Calculated properties

BaAuAs [P-6m2]; PBEsol; density of states within about 0.2 eV of the Fermi energy 0.240 states/eV per atom; Fermi velocity averaged over the Fermi surface 2.630 10⁵ m/s; G_VRH 32.25 GPa; modulus of elasticity (Hill average) 81.98 GPa; C11 127.3 GPa; C12 54.39 GPa
trigonal ZrHfAlC [P-3m1], on the lattice of ZrNbAlC; r2SCAN; density of states within about 0.2 eV of the Fermi energy 0.313 states/eV per atom
orthorhombic Ba2Ni2SnSbGe4 [Amm2], on the lattice of Ba2Pt2SnSbGe4; r2SCAN; density of states within about 0.2 eV of the Fermi energy 0.386 states/eV per atom
W5Ru3 [Pm]; TPSS; density of states within about 0.2 eV of the Fermi energy 0.840 states/eV per atom
Ni3AgN [Pm-3m], -1.5% biaxial strain in the (001) plane; r2SCAN+rVV10; density of states within about 0.2 eV of the Fermi energy 0.703 states/eV per atom; near-EF spin polarization -48.76 %; largest local magnetic moment (spin contribution) 0.366 Bohr magnetons
tetragonal VPt5 [P4/mmm]; LDA; density of states within about 0.2 eV of the Fermi energy 1.194 states/eV per atom
tetragonal Sc3ZrCu2 [P4/mmm], -1.2% biaxial strain in the (001) plane; r2SCAN; density of states within about 0.2 eV of the Fermi energy 0.824 states/eV per atom; strain-induced change in total energy 2.629 meV atom⁻¹; half-trace of the in-plane stress tensor (compression negative) -1.782 GPa
cubic TaVMoCu [F-43m]; LDA; density of states within about 0.2 eV of the Fermi energy 1.159 states/eV per atom; Fermi velocity averaged over the Fermi surface 2.562 10⁵ m/s; largest local magnetic moment (spin contribution) 0.000 Bohr magnetons